Relaxed structures from a DFT study of Cl at the coincidence interface of Ru(0001) with Ta-terminated WC-type TaN(0001)

They can include metastable forms and reference structures, such as a clean host or a free molecule. Learned potentials proposed many of the starting structures, and made any amorphous part.

A periodic cell (ClN39Ru95Ta52), relaxed in r2SCAN with the first 42 atoms held:
187
Lattice="10.8172 0 0 -5.4086 9.368 0 -5.4086 3.1227 23.8692" pbc="T T T"
Ru -0.046 1.542 0.071
Ru 8.016 1.461 0.108
Ru 2.66 1.69 0.108
Ru -1.348 3.868 0.1
Ru 1.404 4 0.096
Ru -2.651 6.147 0.096
Ru -0.004 6.244 0.089
Ru 5.537 6.213 0.108
Ru 2.725 6.268 0.1
Ru -4.056 8.632 0.071
Ru -1.39 8.596 0.1
Ru 1.235 8.585 0.096
Ru 4.089 8.559 0.071
Ru 5.303 1.584 0.248
Ru 6.787 3.802 0.248
Ru 4.124 3.978 0.248
N 0.848 2.87 20.222
N -6.237 6.509 20.219
N -3.352 7.193 20.222
N 2.492 8.669 20.222
N -5.413 9.367 20.196
N -2.526 10.082 20.219
N -7.475 11.509 20.219
N 3.747 3.616 20.254
N -4.156 4.309 20.254
N -1.231 5.017 20.259
N 1.672 5.795 20.259
N -0.453 7.92 20.259
N 0.396 10.807 20.254
Ta 5.404 3.121 21.706
Ta -2.441 3.787 21.707
Ta 0.52 4.522 21.709
Ta 3.342 5.363 21.707
Ta -4.619 5.99 21.709
Ta -1.757 6.651 21.709
Ta 1.225 7.559 21.709
Ta -6.657 8.221 21.673
Ta -3.798 8.862 21.673
Ta -0.914 9.583 21.707
Ta -8.734 10.367 21.709
Ta -5.783 11.017 21.673
Ta -2.886 11.743 21.709
Ru -1.368 2.304 2.247
Ru 0.005 4.675 2.231
Ru -1.349 7.027 2.223
Ru 1.367 7.026 2.219
Ru -5.399 9.366 2.242
Ru 1.329 2.346 2.263
Ru 6.766 2.295 2.321
Ru 4.031 2.365 2.32
Ru -2.682 4.662 2.275
Ru 2.723 4.702 2.267
Ru 5.46 4.699 2.323
Ru -4.022 7.042 2.264
Ru 4.11 7.019 2.252
Ru 2.723 9.336 2.265
Ru -2.714 9.403 2.252
Ru -0.013 9.363 2.269
Ru 0.022 6.241 4.344
Ru 5.421 1.549 4.405
Ru 8.137 1.535 4.385
Ru 0.007 1.554 4.386
Ru 2.705 1.562 4.378
Ru -1.33 3.887 4.373
Ru 1.367 3.903 4.361
Ru 4.085 3.908 4.402
Ru 6.795 3.891 4.407
Ru -2.675 6.242 4.38
Ru 2.735 6.245 4.371
Ru 5.448 6.256 4.385
Ru -4.035 8.591 4.376
Ru -1.339 8.587 4.361
Ru 1.374 8.574 4.362
Ru 4.084 8.575 4.378
Ru -1.336 2.335 6.546
Ru 1.368 2.326 6.53
Ru 4.084 2.326 6.535
Ru 6.8 2.332 6.542
Ru -2.667 4.686 6.539
Ru 0.027 4.667 6.511
Ru 2.74 4.667 6.504
Ru 5.45 4.685 6.539
Ru -4.009 7.029 6.544
Ru -1.318 7.038 6.5
Ru 1.398 7.01 6.506
Ru 4.106 7.008 6.542
Ru -5.377 9.362 6.543
Ru -2.674 9.371 6.53
Ru 0.04 9.355 6.525
Ru 2.742 9.351 6.546
Ru 2.718 1.563 8.648
Ru 1.377 3.88 8.577
Ru 4.106 3.87 8.634
Ru 0.074 6.239 8.555
Ru 2.777 6.183 8.625
Ru -2.634 6.275 8.648
Ru 1.415 8.537 8.628
Ru -1.316 8.619 8.623
Ru 0.004 1.549 8.678
Ru 5.458 1.548 8.654
Ru 8.136 1.52 8.665
Ru -1.312 3.884 8.661
Ru 6.797 3.901 8.655
Ru 5.49 6.245 8.662
Ru -4.016 8.603 8.663
Ru 4.113 8.556 8.654
Ru 2.75 4.554 10.73
Ru 1.481 6.877 10.716
Ru 4.14 2.313 10.807
Ru 1.31 2.38 10.808
Ru 6.763 2.376 10.813
Ru 5.397 4.619 10.802
Cl -0.478 4.948 10.813
Ru 4.164 6.947 10.806
Ru -3.929 7.096 10.829
Ru -1.199 7.154 10.75
Ru 2.732 9.217 10.812
Ru -5.389 9.355 10.843
Ru 0.122 9.373 10.76
Ru -2.661 9.452 10.814
Ru -1.438 2.244 10.858
Ru -2.806 4.76 10.853
Ta 0.524 4.539 12.992
Ta 2.508 2.39 13.069
Ta 5.378 3.112 13.09
Ta -2.506 3.786 13.114
Ta 3.288 5.387 13.057
Ta -4.666 6.003 13.074
Ta -1.833 6.678 13.121
Ta 1.17 7.571 13.082
Ta -6.686 8.224 13.092
Ta -3.82 8.868 13.093
Ta -0.941 9.575 13.067
Ta 2.075 10.367 13.072
Ta -5.793 11.023 13.098
N 0.826 2.905 14.524
N 3.725 3.627 14.524
N -4.187 4.315 14.54
N -1.282 5.035 14.536
N 1.624 5.785 14.508
N -0.49 7.919 14.543
N 0.376 10.808 14.528
N -2.082 2.138 14.57
N 4.544 6.516 14.56
N -3.395 7.202 14.576
N 2.465 8.671 14.557
N -5.434 9.37 14.58
N -2.547 10.087 14.557
Ta 2.477 2.415 15.948
Ta 0.395 4.574 15.929
Ta 3.304 5.297 15.946
Ta 1.21 7.452 15.95
Ta 5.384 3.125 15.954
Ta -2.514 3.836 15.963
Ta -4.606 6.002 15.96
Ta -1.695 6.719 15.964
Ta -6.688 8.173 15.962
Ta -3.774 8.89 15.965
Ta -0.868 9.61 15.953
Ta 2.05 10.328 15.956
Ta -5.841 11.055 15.96
N 0.821 2.897 17.383
N 3.727 3.613 17.389
N -4.176 4.319 17.395
N -1.258 5.04 17.392
N 1.642 5.772 17.384
N -6.261 6.486 17.39
N -3.347 7.198 17.396
N -0.441 7.926 17.395
N 2.466 8.65 17.391
N -5.428 9.371 17.389
N -2.514 10.095 17.389
N 0.39 10.81 17.392
N -7.507 11.528 17.392
Ta 5.397 3.123 18.833
Ta -2.501 3.836 18.831
Ta 0.413 4.568 18.828
Ta 3.317 5.294 18.826
Ta -4.585 5.999 18.828
Ta -1.676 6.716 18.835
Ta 1.228 7.451 18.832
Ta -6.672 8.17 18.815
Ta -3.757 8.884 18.816
Ta -0.853 9.606 18.829
Ta -8.756 10.328 18.826
Ta -5.831 11.052 18.814
Ta -2.921 11.778 18.823

A periodic cell (ClN39Ru95Ta52), relaxed in r2SCAN with the first 42 atoms held:
187
Lattice="10.8172 0 0 -5.4086 9.368 0 -5.4086 3.1227 23.8692" pbc="T T T"
Ru -0.046 1.542 0.071
Ru 8.016 1.461 0.108
Ru 2.66 1.69 0.108
Ru -1.348 3.868 0.1
Ru 1.404 4 0.096
Ru -2.651 6.147 0.096
Ru -0.004 6.244 0.089
Ru 5.537 6.213 0.108
Ru 2.725 6.268 0.1
Ru -4.056 8.632 0.071
Ru -1.39 8.596 0.1
Ru 1.235 8.585 0.096
Ru 4.089 8.559 0.071
Ru 5.303 1.584 0.248
Ru 6.787 3.802 0.248
Ru 4.124 3.978 0.248
N 0.848 2.87 20.222
N -6.237 6.509 20.219
N -3.352 7.193 20.222
N 2.492 8.669 20.222
N -5.413 9.367 20.196
N -2.526 10.082 20.219
N -7.475 11.509 20.219
N 3.747 3.616 20.254
N -4.156 4.309 20.254
N -1.231 5.017 20.259
N 1.672 5.795 20.259
N -0.453 7.92 20.259
N 0.396 10.807 20.254
Ta 5.404 3.121 21.706
Ta -2.441 3.787 21.707
Ta 0.52 4.522 21.709
Ta 3.342 5.363 21.707
Ta -4.619 5.99 21.709
Ta -1.757 6.651 21.709
Ta 1.225 7.559 21.709
Ta -6.657 8.221 21.673
Ta -3.798 8.862 21.673
Ta -0.914 9.583 21.707
Ta -8.734 10.367 21.709
Ta -5.783 11.017 21.673
Ta -2.886 11.743 21.709
Ru -1.382 2.296 2.246
Ru -0.005 4.672 2.219
Ru -1.358 7.022 2.22
Ru 1.354 7.018 2.222
Ru -5.412 9.357 2.24
Ru -2.726 9.398 2.247
Ru 1.318 2.342 2.258
Ru 6.752 2.289 2.318
Ru 4.017 2.36 2.318
Ru -2.696 4.656 2.279
Ru 2.713 4.696 2.271
Ru 5.447 4.694 2.322
Ru -4.037 7.038 2.261
Ru 4.101 7.012 2.253
Ru 2.709 9.328 2.262
Ru -0.025 9.356 2.271
Ru -0.01 1.54 4.367
Ru 5.397 1.537 4.403
Ru 8.111 1.519 4.388
Ru 2.683 1.552 4.375
Ru -1.35 3.877 4.361
Ru 1.345 3.894 4.358
Ru 4.057 3.898 4.407
Ru 6.768 3.876 4.405
Ru -2.694 6.235 4.364
Ru -0.002 6.231 4.353
Ru 2.712 6.234 4.366
Ru 5.427 6.241 4.395
Ru -4.051 8.579 4.371
Ru -1.359 8.575 4.364
Ru 1.349 8.56 4.365
Ru 4.061 8.562 4.376
Ru -1.365 2.297 6.512
Ru 1.334 2.319 6.529
Ru 4.044 2.314 6.53
Ru 6.764 2.315 6.538
Ru -2.703 4.667 6.524
Ru -0.013 4.655 6.5
Ru 2.691 4.652 6.52
Ru 5.405 4.666 6.543
Ru -4.037 7.013 6.537
Ru -1.348 7.016 6.516
Ru 1.366 6.984 6.512
Ru 4.079 6.992 6.54
Ru -5.408 9.338 6.528
Ru 0.011 9.34 6.53
Ru 2.714 9.327 6.547
Ru -2.704 9.359 6.53
Ru -0.021 1.511 8.643
Ru 5.415 1.539 8.643
Ru -1.404 3.84 8.58
Ru 1.3 3.857 8.62
Ru 4.029 3.858 8.645
Ru 6.772 3.864 8.62
Ru -2.655 6.238 8.619
Ru -0.004 6.214 8.61
Ru 2.745 6.182 8.619
Ru 1.384 8.514 8.624
Ru -1.342 8.595 8.632
Ru 8.107 1.502 8.673
Ru 2.67 1.554 8.654
Ru 5.476 6.218 8.669
Ru 4.086 8.525 8.659
Ru -4.051 8.577 8.653
Ru 2.62 4.557 10.749
Ru -0.222 4.669 10.669
Ru 1.415 6.833 10.704
Ru 0.113 9.382 10.742
Ru -1.423 2.254 10.793
Ru 4.089 2.316 10.795
Ru 6.721 2.26 10.83
Ru 1.229 2.367 10.812
Ru 5.263 4.559 10.827
Ru 4.125 6.92 10.827
Ru -1.137 7.187 10.761
Ru 2.72 9.208 10.811
Ru -5.398 9.33 10.839
Ru -2.657 9.432 10.798
Ru -3.859 7.144 10.867
Cl -3.321 4.933 11.161
Ta -2.371 3.81 13.034
Ta 2.518 2.385 13.065
Ta 5.388 3.131 13.103
Ta 0.503 4.572 13.072
Ta 3.326 5.382 13.067
Ta -4.664 6.034 13.123
Ta -1.741 6.701 13.129
Ta 1.2 7.567 13.077
Ta -6.675 8.242 13.09
Ta -3.808 8.875 13.094
Ta -0.921 9.599 13.07
Ta 2.099 10.393 13.064
Ta -5.773 11.041 13.088
N -2.062 2.184 14.538
N 3.74 3.63 14.53
N -4.173 4.334 14.532
N -1.216 5.042 14.539
N 1.663 5.822 14.532
N -0.466 7.931 14.539
N 0.397 10.821 14.531
N 0.853 2.896 14.551
N 4.567 6.531 14.566
N -3.37 7.214 14.576
N 2.485 8.689 14.557
N -5.422 9.386 14.577
N -2.529 10.092 14.558
Ta -2.496 3.853 15.94
Ta 2.066 10.346 15.949
Ta 2.493 2.421 15.952
Ta 5.401 3.134 15.955
Ta 0.421 4.582 15.952
Ta 3.322 5.308 15.953
Ta -4.583 6.011 15.968
Ta -1.676 6.728 15.967
Ta 1.234 7.467 15.955
Ta -6.67 8.188 15.963
Ta -3.757 8.898 15.966
Ta -0.852 9.619 15.954
Ta -5.825 11.067 15.957
N 0.834 2.9 17.389
N 3.74 3.619 17.392
N -4.161 4.325 17.391
N -1.249 5.046 17.394
N 1.659 5.783 17.393
N -6.248 6.494 17.394
N -3.333 7.205 17.399
N -0.429 7.933 17.397
N 2.478 8.661 17.39
N -5.417 9.379 17.388
N -2.502 10.101 17.391
N 0.404 10.817 17.391
N -7.497 11.542 17.385
Ta 5.404 3.126 18.832
Ta -2.494 3.84 18.827
Ta 0.419 4.572 18.833
Ta 3.325 5.298 18.829
Ta -4.579 6.002 18.829
Ta -1.67 6.72 18.837
Ta 1.234 7.456 18.834
Ta -6.666 8.175 18.815
Ta -3.751 8.888 18.817
Ta -0.847 9.61 18.829
Ta -8.749 10.333 18.824
Ta -5.826 11.055 18.813
Ta -2.914 11.78 18.825

A periodic cell (ClN39Ru95Ta52), relaxed in r2SCAN with the first 42 atoms held:
187
Lattice="10.8172 0 0 -5.4086 9.368 0 -5.4086 3.1227 23.8692" pbc="T T T"
Ru -0.046 1.542 0.071
Ru 8.016 1.461 0.108
Ru 2.66 1.69 0.108
Ru -1.348 3.868 0.1
Ru 1.404 4 0.096
Ru -2.651 6.147 0.096
Ru -0.004 6.244 0.089
Ru 5.537 6.213 0.108
Ru 2.725 6.268 0.1
Ru -4.056 8.632 0.071
Ru -1.39 8.596 0.1
Ru 1.235 8.585 0.096
Ru 4.089 8.559 0.071
Ru 5.303 1.584 0.248
Ru 6.787 3.802 0.248
Ru 4.124 3.978 0.248
N 0.848 2.87 20.222
N -6.237 6.509 20.219
N -3.352 7.193 20.222
N 2.492 8.669 20.222
N -5.413 9.367 20.196
N -2.526 10.082 20.219
N -7.475 11.509 20.219
N 3.747 3.616 20.254
N -4.156 4.309 20.254
N -1.231 5.017 20.259
N 1.672 5.795 20.259
N -0.453 7.92 20.259
N 0.396 10.807 20.254
Ta 5.404 3.121 21.706
Ta -2.441 3.787 21.707
Ta 0.52 4.522 21.709
Ta 3.342 5.363 21.707
Ta -4.619 5.99 21.709
Ta -1.757 6.651 21.709
Ta 1.225 7.559 21.709
Ta -6.657 8.221 21.673
Ta -3.798 8.862 21.673
Ta -0.914 9.583 21.707
Ta -8.734 10.367 21.709
Ta -5.783 11.017 21.673
Ta -2.886 11.743 21.709
Ru -1.387 2.314 2.245
Ru -0.012 4.686 2.218
Ru -1.367 7.038 2.221
Ru 1.347 7.033 2.217
Ru -5.418 9.376 2.235
Ru -2.733 9.416 2.249
Ru 6.743 2.306 2.322
Ru 1.314 2.359 2.26
Ru 4.012 2.378 2.322
Ru -2.702 4.672 2.266
Ru 2.705 4.711 2.266
Ru 5.439 4.71 2.319
Ru 4.089 7.03 2.257
Ru -4.045 7.056 2.259
Ru 2.702 9.344 2.26
Ru -0.033 9.374 2.269
Ru -0.018 6.258 4.341
Ru -0.023 1.578 4.364
Ru 2.673 1.586 4.385
Ru 5.382 1.574 4.409
Ru 8.099 1.558 4.378
Ru -1.368 3.909 4.358
Ru 1.33 3.922 4.358
Ru 4.046 3.929 4.417
Ru 6.753 3.909 4.404
Ru -2.709 6.262 4.359
Ru 2.694 6.261 4.362
Ru 5.411 6.27 4.379
Ru -4.065 8.614 4.373
Ru -1.375 8.607 4.365
Ru 1.333 8.591 4.362
Ru 4.048 8.596 4.365
Ru -1.385 2.357 6.524
Ru 1.316 2.367 6.532
Ru 6.745 2.363 6.545
Ru -2.73 4.717 6.523
Ru -0.042 4.696 6.503
Ru 2.675 4.696 6.52
Ru 5.389 4.714 6.542
Ru 1.34 7.041 6.492
Ru 4.043 7.036 6.521
Ru -4.064 7.065 6.525
Ru -1.374 7.069 6.503
Ru -5.414 9.4 6.508
Ru -2.725 9.406 6.533
Ru -0.005 9.389 6.524
Ru 2.683 9.382 6.518
Ru 4.033 2.365 6.555
Ru -0.041 1.586 8.643
Ru -1.425 3.915 8.619
Ru 1.28 3.924 8.613
Ru 2.696 6.223 8.586
Ru -2.72 6.314 8.62
Ru -0.039 6.269 8.565
Ru 5.407 6.278 8.609
Ru 1.368 8.569 8.621
Ru 4.067 8.624 8.557
Ru -1.355 8.662 8.62
Ru 2.654 1.618 8.664
Ru 5.401 1.593 8.667
Ru 8.079 1.553 8.655
Ru 6.725 3.947 8.659
Ru 4.029 3.95 8.694
Ru -4.071 8.639 8.659
Ru -0.158 4.747 10.688
Ru 1.318 6.903 10.673
Ru -1.285 7.147 10.668
Ru -1.454 2.36 10.809
Ru 1.208 2.444 10.82
Ru 4.086 2.392 10.814
Ru 6.705 2.438 10.827
Ru 2.604 4.585 10.802
Ru -2.796 4.79 10.761
Cl 4.194 7.475 10.796
Ru 2.673 9.28 10.843
Ru 0.098 9.395 10.767
Ru -2.671 9.493 10.81
Ru 5.383 4.663 10.878
Ru -3.889 7.139 10.89
Ru -5.349 9.469 10.894
Ta 2.528 2.35 13.075
Ta 5.418 3.085 13.109
Ta -2.408 3.776 13.07
Ta 0.539 4.516 13.084
Ta 3.364 5.32 13.078
Ta -4.572 5.919 13.096
Ta -1.727 6.617 13.083
Ta 1.224 7.544 13.085
Ta -6.662 8.197 13.101
Ta -3.775 8.83 13.103
Ta -0.914 9.556 13.071
Ta 2.092 10.364 13.074
Ta -5.753 11.005 13.091
N 3.749 3.599 14.534
N -4.142 4.283 14.547
N -1.211 5 14.538
N 1.676 5.782 14.531
N -0.442 7.898 14.534
N 0.408 10.785 14.542
N -2.052 2.128 14.56
N 0.862 2.85 14.562
N 4.599 6.48 14.576
N -3.331 7.173 14.572
N 2.512 8.656 14.553
N -5.408 9.341 14.57
N -2.515 10.058 14.566
Ta 2.503 2.39 15.958
Ta 5.412 3.105 15.962
Ta -2.481 3.817 15.957
Ta 0.431 4.552 15.955
Ta 3.336 5.282 15.957
Ta -4.567 5.982 15.965
Ta -1.659 6.701 15.957
Ta 1.246 7.437 15.955
Ta -6.654 8.153 15.963
Ta -3.741 8.865 15.965
Ta -0.838 9.59 15.957
Ta 2.08 10.314 15.958
Ta -5.815 11.033 15.962
N 0.842 2.879 17.393
N 3.748 3.599 17.396
N -4.153 4.305 17.398
N -1.239 5.028 17.396
N 1.667 5.762 17.395
N -6.237 6.474 17.395
N -3.322 7.185 17.396
N -0.42 7.913 17.396
N 2.489 8.639 17.392
N -5.407 9.356 17.39
N -2.494 10.079 17.393
N 0.411 10.796 17.396
N -7.487 11.517 17.392
Ta 5.408 3.116 18.835
Ta -2.489 3.829 18.831
Ta 0.424 4.562 18.835
Ta 3.33 5.287 18.83
Ta -4.573 5.992 18.83
Ta -1.665 6.709 18.835
Ta 1.239 7.445 18.834
Ta -6.661 8.164 18.816
Ta -3.747 8.877 18.816
Ta -0.843 9.599 18.83
Ta -8.745 10.322 18.827
Ta -5.821 11.044 18.815
Ta -2.91 11.77 18.828

A periodic cell (ClN39Ru95Ta52), relaxed in r2SCAN with the first 42 atoms held:
187
Lattice="10.8172 0 0 -5.4086 9.368 0 -5.4086 3.1227 23.8692" pbc="T T T"
Ru -0.046 1.542 0.071
Ru 8.016 1.461 0.108
Ru 2.66 1.69 0.108
Ru -1.348 3.868 0.1
Ru 1.404 4 0.096
Ru -2.651 6.147 0.096
Ru -0.004 6.244 0.089
Ru 5.537 6.213 0.108
Ru 2.725 6.268 0.1
Ru -4.056 8.632 0.071
Ru -1.39 8.596 0.1
Ru 1.235 8.585 0.096
Ru 4.089 8.559 0.071
Ru 5.303 1.584 0.248
Ru 6.787 3.802 0.248
Ru 4.124 3.978 0.248
N 0.848 2.87 20.222
N -6.237 6.509 20.219
N -3.352 7.193 20.222
N 2.492 8.669 20.222
N -5.413 9.367 20.196
N -2.526 10.082 20.219
N -7.475 11.509 20.219
N 3.747 3.616 20.254
N -4.156 4.309 20.254
N -1.231 5.017 20.259
N 1.672 5.795 20.259
N -0.453 7.92 20.259
N 0.396 10.807 20.254
Ta 5.404 3.121 21.706
Ta -2.441 3.787 21.707
Ta 0.52 4.522 21.709
Ta 3.342 5.363 21.707
Ta -4.619 5.99 21.709
Ta -1.757 6.651 21.709
Ta 1.225 7.559 21.709
Ta -6.657 8.221 21.673
Ta -3.798 8.862 21.673
Ta -0.914 9.583 21.707
Ta -8.734 10.367 21.709
Ta -5.783 11.017 21.673
Ta -2.886 11.743 21.709
Ru -1.383 2.31 2.247
Ru -0.007 4.683 2.22
Ru -1.362 7.034 2.217
Ru 1.353 7.03 2.219
Ru 4.094 7.027 2.248
Ru -5.415 9.373 2.237
Ru 6.749 2.302 2.318
Ru 1.315 2.355 2.26
Ru 4.016 2.374 2.321
Ru -2.697 4.67 2.267
Ru 2.709 4.709 2.269
Ru 5.442 4.706 2.321
Ru -4.04 7.053 2.256
Ru 2.707 9.342 2.27
Ru -2.729 9.414 2.252
Ru -0.029 9.37 2.266
Ru -0.008 6.252 4.335
Ru -0.02 1.568 4.375
Ru 2.678 1.58 4.384
Ru 5.389 1.567 4.412
Ru 8.106 1.552 4.378
Ru -1.36 3.903 4.359
Ru 1.339 3.916 4.365
Ru 4.05 3.923 4.409
Ru 6.759 3.906 4.405
Ru -2.704 6.258 4.356
Ru 2.707 6.255 4.369
Ru 5.42 6.266 4.378
Ru -4.058 8.607 4.367
Ru -1.37 8.6 4.361
Ru 1.34 8.586 4.355
Ru 4.057 8.587 4.369
Ru -1.371 2.35 6.527
Ru 1.321 2.349 6.536
Ru 4.04 2.35 6.547
Ru 6.752 2.357 6.532
Ru -2.72 4.714 6.516
Ru -0.027 4.692 6.5
Ru 2.684 4.692 6.528
Ru 5.397 4.71 6.542
Ru 1.358 7.025 6.492
Ru 4.06 7.029 6.523
Ru -4.057 7.057 6.53
Ru -1.358 7.054 6.499
Ru -5.417 9.381 6.524
Ru -2.719 9.397 6.534
Ru 0.001 9.381 6.515
Ru 2.696 9.376 6.532
Ru 8.079 1.559 8.621
Ru -1.407 3.918 8.601
Ru 1.299 3.899 8.618
Ru 6.742 3.937 8.649
Ru -2.702 6.31 8.621
Ru -0.008 6.264 8.568
Ru 2.721 6.254 8.639
Ru -1.345 8.64 8.608
Ru 1.367 8.572 8.575
Ru 4.059 8.583 8.6
Ru -0.057 1.564 8.662
Ru 2.667 1.593 8.666
Ru 5.426 1.579 8.674
Ru 4.036 3.907 8.651
Ru 5.429 6.279 8.666
Ru -4.06 8.639 8.652
Ru -0.136 4.728 10.661
Ru 1.335 6.823 10.733
Ru -1.24 7.138 10.678
Ru 0.097 9.388 10.741
Ru -1.442 2.4 10.824
Ru 1.236 2.394 10.822
Ru 4.09 2.363 10.807
Ru 6.698 2.451 10.824
Ru 2.658 4.594 10.757
Ru 5.372 4.665 10.797
Ru -2.768 4.772 10.755
Ru -3.957 7.105 10.822
Ru -2.623 9.447 10.817
Ru 4.118 6.863 10.863
Ru -5.39 9.398 10.9
Cl 3.124 9.099 11.152
Ta 2.114 10.365 13.042
Ta 2.54 2.354 13.071
Ta 5.428 3.098 13.094
Ta -2.442 3.78 13.076
Ta 0.516 4.52 13.074
Ta 3.333 5.34 13.081
Ta -4.616 5.991 13.076
Ta -1.752 6.624 13.082
Ta 1.141 7.479 13.11
Ta -3.786 8.849 13.091
Ta -0.896 9.566 13.061
Ta -5.758 11.029 13.112
Ta -6.615 8.189 13.155
N 3.753 3.605 14.533
N -4.152 4.3 14.534
N -1.228 5.006 14.537
N 1.666 5.777 14.542
N -0.463 7.903 14.545
N 0.426 10.798 14.51
N -2.063 2.135 14.56
N 0.858 2.861 14.562
N 4.584 6.502 14.572
N -3.35 7.18 14.56
N 2.493 8.648 14.555
N -5.396 9.357 14.593
N -2.514 10.068 14.561
Ta 2.077 10.316 15.945
Ta 2.503 2.397 15.956
Ta 5.41 3.114 15.954
Ta -2.491 3.824 15.956
Ta 0.422 4.555 15.957
Ta 3.331 5.284 15.959
Ta -4.574 5.988 15.961
Ta -1.67 6.705 15.958
Ta 1.239 7.442 15.961
Ta -6.661 8.163 15.977
Ta -3.743 8.874 15.966
Ta -0.841 9.598 15.951
Ta -5.818 11.041 15.968
N 0.84 2.883 17.393
N 3.747 3.603 17.393
N -4.158 4.309 17.394
N -1.244 5.032 17.395
N 1.663 5.764 17.395
N -6.24 6.476 17.396
N -3.327 7.188 17.394
N -0.426 7.918 17.395
N 2.482 8.645 17.392
N -5.408 9.362 17.394
N -2.495 10.084 17.39
N 0.41 10.8 17.389
N -7.494 11.52 17.39
Ta 5.406 3.117 18.833
Ta -2.492 3.831 18.83
Ta 0.422 4.564 18.835
Ta 3.328 5.289 18.831
Ta -4.575 5.994 18.829
Ta -1.667 6.711 18.835
Ta 1.236 7.447 18.836
Ta -6.663 8.166 18.819
Ta -3.748 8.879 18.817
Ta -0.844 9.601 18.828
Ta -8.747 10.325 18.825
Ta -5.823 11.046 18.817
Ta -2.911 11.772 18.827
